Task: estimate the r2SCAN result for LiPt5Cu3 in Pmmm.
Answer: bulk modulus 196 GPa

Task: estimate the r2SCAN result for Zr3TlC2S2 in R-3m.
Answer: bulk modulus 95 GPa

Task: estimate the r2SCAN result for ordered Cs₀.₂₅K₀.₇₅MgF₃ in Cmcm.
Answer: bulk modulus 61 GPa

Task: estimate the r2SCAN result for Ag₃Sc₂V₃O₁₂ in Ia3̄d.
Answer: bulk modulus 94 GPa

Task: estimate the r2SCAN result for LaYZr2S6 in P21/m.
Answer: bulk modulus 90 GPa

Q: What does PBEsol give for Os₂BeSi₂ in I4/mmm?
A: The bulk modulus is 256 GPa.

Task: estimate the r2SCAN result for Zn₂AuInS₄ in R3̄m.
Answer: bulk modulus 74 GPa

Q: What does r2SCAN give for SiS₂ in C2/c?
A: The bulk modulus is 13 GPa.

Q: What does r2SCAN give for Sc₂(CO₃)₃ in R32?
A: The bulk modulus is 44 GPa.

Q: What does r2SCAN+rVV10 give for RbCu₂I₃ in Pnma?
A: The bulk modulus is 18 GPa.

Task: estimate the r2SCAN result for Co₈Ge in I4/mmm.
Answer: bulk modulus 191 GPa

Task: estimate the r2SCAN result for Li3LaAs2 in P-3m1.
Answer: bulk modulus 54 GPa